Calculated properties

compound; system; method; remark; result
reaction Me-amd* → CH3NC(CH3)NCH2* + H* on Ni(111); Me-amd: N,N'-dimethylacetamidinate; rev-vdW-DF2; not checked against measurements; energy change of the surface reaction, each species adsorbed on its own -0.19 eV
hydroxylated m-HfO2(-111) with 2.3 terminal and 2.3 bridging OH groups per nm²; "reaction O-H* + O-Hf(OMe)3* → (O)2Hf(OMe)2* + MeOH (later ligand exchange; following O-H* + Hf(OMe)4 → O-Hf(OMe)3* + MeOH; the grafted Hf is bonded to two O of the surface), 1.31 nm² surface cell"; RPBE//r²SCAN+rVV10; not checked against measurements; "net reaction energy to the desorbed, separated products 2.78 eV; overall reaction energy to separated products, best site found 1.26 eV; energy of reaction to the adsorbed products (desorption not included) 2.05 eV; E_des of the gaseous product 0.73 eV"
amorphous Ta2O5 with 4.7 OH groups per square nanometer and surface-bound MoCl4 and Cl from MoCl5 dissociation (one surface oxygen atom abstracted by the molybdenum atom in the relaxed product); reaction MoOCl4* + H2 → MoHCl4(OH)*, 1.27 nm² supercell; rev-vdW-DF2//r²SCAN+rVV10; "not checked against measurements; one patch of a glass that a learned potential made; the precursor's own reaction is doubtful; the reference surface relaxed to a lower form; the slab has a lower form"; reaction energy from the separated reactants to the adsorbed products 0.89 eV
N-transfer step from adsorbed CH2N to the Ru(10-11) surface, CH2N* → CH2* + N*; -; RPBE//rev-vdW-DF2; not checked against measurements; energy change of the surface reaction, each species adsorbed on its own -0.40 eV
the reaction CH3CH* → CH3* + CH* on Al/Co-terminated CoAl(110); -; optB88-vdW//rev-vdW-DF2; not checked against measurements; energy change of the surface reaction, each species adsorbed on its own -0.18 eV
pristine Co(0001); "reaction Ti(NMe2)4 → C8H23N4Ti* + H* (by C-H scission; Ti(NMe2)4 = tetrakis(dimethylamido)titanium), 0.84 nm² supercell"; optB88-vdW//r²SCAN+rVV10; not checked against measurements; reaction energy from the separated reactants to the adsorbed products -1.99 eV
amorphous SiO2 surface bearing 4.1 OH groups per nm²; "reaction O-H* + O-SiH2(NEt2)* → (O)2SiH2* + HNEt2 (later ligand exchange; following O-H* + SiH2(NEt2)2 → O-SiH2(NEt2)* + HNEt2; the grafted Si is bonded to one O of the surface), 1.45 nm² surface cell"; RPBE//r²SCAN+rVV10; "not checked against measurements; one patch of a glass that a learned potential made"; overall reaction energy to separated products, best site found -1.01 eV
dissociation of adsorbed SiHOC(CH3)(CHC(CH3)(O)) into adsorbed SiOC(CH3)(CHC(CH3)(O)) and an adsorbed H atom on the (111) surface of Mo; -; rev-vdW-DF2; not checked against measurements; energy change of the surface reaction, each species adsorbed on its own -0.24 eV
the reaction CH3CCH* → CH3C* + CH* on Al-terminated Al3Ti(110); -; r²SCAN+rVV10//rev-vdW-DF2; not checked against measurements; energy change of the surface reaction, each species adsorbed on its own 0.35 eV
pristine W(110); "reaction [S]* + AlMe2(OiPr) → Me* + [S]AlMe(OiPr)* (AlMe2(OiPr) = isopropoxodimethylaluminium) at a full inhibitor layer of butanethiol (bound by BuSH → C4H9* + S* + ½ H2; 2.7 per nm²), 1.48 nm² supercell"; rev-vdW-DF2//r²SCAN+rVV10; not checked against measurements; reaction energy from the separated reactants to the adsorbed products 0.26 eV
the reaction CH2CHCH2* → CH2CHCH* + H* on Si-terminated PtSi(011) (axes b < a < c); -; r²SCAN+rVV10//rev-vdW-DF2; not checked against measurements; energy change of the surface reaction, each species adsorbed on its own -0.49 eV
Ir(111): cyclo[CH(O)CHCH2CHCHCH]* → cyclo[CH(O)CHCHCHCHCH]* + H*; -; rev-vdW-DF2; not checked against measurements; energy change of the surface reaction, each species adsorbed on its own -0.29 eV
loss of one H atom from adsorbed SiH2OH to the surface, forming SiHOH* and H*, on Si-terminated MoSi2(112) in the tetragonal phase; -; rev-vdW-DF2; not checked against measurements; energy change of the surface reaction, each species adsorbed on its own -0.24 eV
Si(100)-(2×1):OH,H with one OH and one H per dimer and the OH groups aligned along one side of the row; "reaction O-H* + O-HfCl3* → (O)2HfCl2* + HCl (later ligand exchange; following O-H* + HfCl4 → O-HfCl3* + HCl; the grafted Hf is bonded to one O and one OH of the surface), 1.18 nm² surface cell"; HSE06-D3(BJ)//r²SCAN+rVV10; not checked against measurements; "net reaction energy to the desorbed, separated products 0.81 eV; energy of reaction to the adsorbed products (desorption not included) 0.34 eV; E_des of the gaseous product 0.47 eV"
CH3CCHC(ads) → CH2CCHC(ads) + H(ads) on CoSi2(110) with mixed Co/Si termination; -; optB88-vdW//rev-vdW-DF2; not checked against measurements; energy change of the surface reaction, each species adsorbed on its own 0.33 eV
cyclo[CH(SiI3)CHCHCHCH]* → cyclo[CH(SiI2)CHCHCHCH]* + I* on Ni-terminated δ-Ni2Si(100) (axes b < a < c); -; r²SCAN+rVV10//rev-vdW-DF2; not checked against measurements; energy change of the surface reaction, each species adsorbed on its own -2.62 eV
NH2N(ads) → NHN(ads) + H(ads) on TiN(100) with mixed N/Ti termination; -; optB88-vdW//rev-vdW-DF2; not checked against measurements; energy change of the surface reaction, each species adsorbed on its own 0.19 eV
the reaction NH2* + O* → NH* + OH* on Ni/Si-terminated NiSi(010) (axes b < a < c); -; r²SCAN+rVV10//rev-vdW-DF2; not checked against measurements; energy change of the surface reaction, each species adsorbed on its own 0.13 eV
Ta(NH3)Cl(ads) → Ta(NH3)(ads) + Cl(ads) on ε-TaN(10-11) (N termination); -; optB88-vdW//rev-vdW-DF2; this method puts whole depositions too far uphill; energy change of the surface reaction, each species adsorbed on its own 0.12 eV
reaction MoCp(NH)* → Mo(Cp)* + NH* on Mo/N-terminated β-Mo2N(001); -; optB88-vdW//rev-vdW-DF2; this method puts whole depositions too far uphill; energy change of the surface reaction, each species adsorbed on its own 0.53 eV
surface step WCl6* + SiI3* → WCl5* + SiClI3* on the silicon-terminated (112) face of tetragonal WSi2; -; optB88-vdW//rev-vdW-DF2; "this method puts whole depositions too far uphill; an adsorbate has partly split"; energy change of the surface reaction, each species adsorbed on its own -0.23 eV
elementary step CH3CNCH3* → CH3NCCH2* + H* on the Ru/Si-terminated (110) surface of RuSi in the CsCl structure type; -; RPBE//rev-vdW-DF2; not checked against measurements; energy change of the surface reaction, each species adsorbed on its own 0.92 eV
surface reaction cyclo[CCH(O)CH2CH2CCHCHCH](a) → CCHCHCHCCH2CH2CHO(a) on the Rh(111) facet; -; optB88-vdW//rev-vdW-DF2; not checked against measurements; energy change of the surface reaction, each species adsorbed on its own -0.03 eV
the reaction SiI2CH3* → SiICH3* + I* on Si-terminated TiSi(210) (axes b < c < a); -; r²SCAN+rVV10//rev-vdW-DF2; not checked against measurements; energy change of the surface reaction, each species adsorbed on its own 0.02 eV
loss of one H atom from adsorbed CH3CH(CH3)NCHCH3 to the surface, forming CH3CH(CH3)NCCH3* and H*, on Al-terminated CuAl2(001) (θ phase); -; r²SCAN+rVV10//rev-vdW-DF2; not checked against measurements; energy change of the surface reaction, each species adsorbed on its own 0.97 eV
Cu(111): cyclo[C(O)CH2CHCHCHCHCHCH]* → cyclo[C(O)CHCHCHCHCHCHCH]* + H*; -; optB88-vdW//rev-vdW-DF2; not checked against measurements; energy change of the surface reaction, each species adsorbed on its own 0.24 eV
amorphous Si3N4 film surface with NH2 and NH site densities of 4.3 and 4.3 nm⁻², respectively; "reaction [C4H10N]H* + Ru(EtCp)2 → [C4H10N]Ru(EtCp)* + EtCpH (Ru(EtCp)2 = bis(ethylcyclopentadienyl)ruthenium) at a full inhibitor layer of butylamine (bound by BuNH2 → C4H11N*; 1.7 per nm²), 1.16 nm² supercell"; ωB97M-V//r²SCAN+rVV10; "not checked against measurements; a spectator ligand has slipped on or left its metal; its edge-sharing tetrahedra may be unusually reactive; one patch of a glass that a learned potential made; other bonds change too; the slab has a lower form"; reaction energy from the separated reactants to the adsorbed products 2.70 eV
CH3CH(CH3)NC(CH3)NC(CH3)CH3(ads) → CH3CH(CH3)NC(CH3)NC(CH2)CH3(ads) + H(ads) on NiAl(110) with mixed Al/Ni termination; -; optB88-vdW//rev-vdW-DF2; not checked against measurements; energy change of the surface reaction, each species adsorbed on its own -0.06 eV
glassy Hf2Si2O5N2; reaction Si-N + HF → Si-F + H-N of one molecule with one Si-N bond, attack on Si bonded to 3 O and 1 N, at one 1.69 Å bond chosen for a low-energy TS, the leaving N linked to 1 Si and 3 Hf with angles of 95°, 97° and 138° to that bond; PBE0-D3(BJ) on r²SCAN+rVV10 geometries; "the same calculation in r2SCAN+rVV10 missed its lab check on reaction energies; a learned potential made the glass; other bonds change too; the search is unsure in glasses with a metal; the molecule falls apart with no barrier; the attacked bond doesn't fully break"; energy of reaction from the separated gas molecule and glass, negative when energetically favored -0.88 eV
CH3CH2CH2CH3* -> CH3CH2CH2CH2* + H* on γ-TiAl(110) with Al termination; -; r²SCAN+rVV10//rev-vdW-DF2; "not checked against measurements; the slab's lower magnetic state isn't used"; energy change of the surface reaction, each species adsorbed on its own 0.22 eV
bare Si0.5Ge0.5(100), with buckled dimers (p(2×2)); "etch step (*Ge)2(*SiBr)GeBr → (*Ge)2GeBr2 + *Si (Br moving from its neighbour; once the site has reacted with 1 Br2), 1.22 nm² surface cell"; RPBE//r²SCAN+rVV10; "not checked against measurements; one random arrangement of the alloy; other bonds change too"; reaction energy (to the product, at the best site found) 2.41 eV
CH3C(ads) → CH2C(ads) + H(ads) on Al3Sc(111) with mixed Al/Sc termination; -; rev-vdW-DF2; not checked against measurements; energy change of the surface reaction, each species adsorbed on its own -0.08 eV